We ran DFT (r2SCAN) on Mn2FeTe3 [R32] (-2.25% (0001) biaxial strain) and found that its net spin moment is 1.80 μ_B/atom.
We ran DFT-PBE on NaCrP2S7 [C2] (+2.4% (001) biaxial strain) and found that its net spin moment is 0.27 μ_B/atom.